Calculated properties

| Formula | Space group | Case | Method | Remark | Enthalpy of formation [eV atom⁻¹] | experimental value |
|---|---|---|---|---|---|---|
| FeSe2 | Pa-3 | - | revPBE | doubtful: it includes the strain energy of another functional's geometry | -0.2 | FeSe2 (phase not stated): formation enthalpy -108.7 kJ/mol (298.15 K, derived from measured decomposition enthalpy at 857 K, decomposition calorimetry) |
| HfGeZrTiO8 | P2 | - | r²SCAN+D3(BJ) | - | -3.1 | - |
| AgNiIn | I4mm | - | PET-OMat-S (machine-learned potential) | - | 0.0 | - |
| ordered ZrSSe0.5Te0.5 | Pm | 2D slab, 1 layer | PBE+D3(BJ) | - | -1.3 | - |
| ordered Rb0.5K1.5SeBr3Cl3 | R3m | - | r²SCAN+rVV10 | doubtful: it includes the strain energy of another functional's geometry | -1.3 | - |
| Mg2CdZn3O6 | Pm | - | MACE-MPA-0 (machine-learned potential) | - | -1.8 | - |
| 3R-MoS2 | R3m | - | r²SCAN | doubtful: it includes the strain energy of another functional's geometry | -1.0 | MoS2 (molybdenite, C7, P63/mmc): formation enthalpy -276.1 kJ/mol (298.15 K) |
| TiSi2-type TiGe2 | - | - | LDA | doubtful: it includes the strain energy of another functional's geometry | -0.5 | - |